Calculated properties

At the r2SCAN+rVV10 with HSE06 band edges level, Ibam SiS2(110) on I-42d AgInSe2(101) shows a valence offset (film less substrate) of -1.50 eV and a conduction offset (film less substrate) of 1.50 eV. According to a dielectric-dependent hybrid+SOC, the SrZrO3–PbHfO3 heterointerface, (001) orientation, at the in-plane lattice constant of CaZrO3 has a hole barrier from the first layer into the second of -1.25 eV, a theoretical first layer's gap of 5.87 eV and a theoretical second layer's gap of 3.08 eV. According to r2SCAN+rVV10 with HSE06 band edges, the ScOBr/MoO3 vdW heterojunction (remark: this method failed a lab check: barrier for holes) has a hole barrier from the lower sheet into the upper of -1.49 eV. At the r2SCAN+rVV10 level, a Ca3GeO (110) [Imma]/TiO2 (110) [P4_2/mnm] stack shows a work of separation of 2.19 J/m², a shortest distance across of 1.84 Å and an interface dipole of -1.38 eV. According to r2SCAN+rVV10, P-1 HfZrO4(001) [baddeleyite (001)] on Pnma YScO3(110) has a work of separation of 2.37 J/m², a shortest distance across of 1.98 Å and an interface dipole of 2.19 eV. According to r2SCAN+rVV10, a NdBO3 (011) [Pnma]/SnO2 (101) [P4_2/mnm] stack has a work of separation of 1.43 J/m², a shortest distance across of 2.11 Å and an interface dipole of -2.60 eV. According to r2SCAN+rVV10 with HSE06 band edges, RbDyS2 (10-14) [R-3m] on a CaCd2As2 (10-11) [P-3m1] substrate (remark: 4f levels left out) has a valence offset (film less substrate) of -1.87 eV and a conduction offset (film less substrate) of 0.366 eV. According to r2SCAN+rVV10, Cu2TeCl [P4mm, no. 99] has a formation energy of -0.32 eV per atom. According to r2SCAN+rVV10, Fm-3m Au(100) on I4/mcm KN3(001) has a shortest distance across of 2.50 Å and an interface dipole of 0.648 eV. At the r2SCAN+rVV10 level, a Mo (110) [Im-3m]/RbCaF3 (110) [Pm-3m] stack, lattice match 2 shows a shortest distance across of 2.10 Å and an interface dipole of 1.14 eV. According to a dielectric-dependent hybrid+SOC, the PbHfO3–PbZrxHf1−xO3 (x = 0.75) heterointerface, (001) orientation, at the in-plane lattice constant of SrZr0.75Ti0.25O3 (remark: this method failed a lab check: barrier for electrons) has an electron barrier from the first layer into the second of -0.0279 eV. According to r²SCAN, Hf3S [Cmcm, no. 63] has a density of 12.51 g/cm³, an energy above competing phases of 95 meV/atom, a cohesive energy of 6.29 eV/atom and a states at Fermi level of 0.60 per eV per atom. According to r²SCAN, PbAl2O4 [Ama2] has a strain at the best simple match to Si(111) of 21.2 %. According to r2SCAN+rVV10, a PtGeSe (010) [Pca2_1]/InP (100) [F-43m] stack has a shortest distance across of 2.78 Å. According to r2SCAN+rVV10 with HSE06 band edges, the LaOBr/GaS vdW heterojunction (remark: this method failed a lab check: barrier for holes) has a hole barrier from the lower sheet into the upper of 1.09 eV. According to r2SCAN+rVV10 with HSE06 band edges, I-42m Cu2ZnGeS4(001) on P-43m Cu3NbS4(100) has a valence offset (film less substrate) of 0.764 eV and a conduction offset (film less substrate) of -0.153 eV.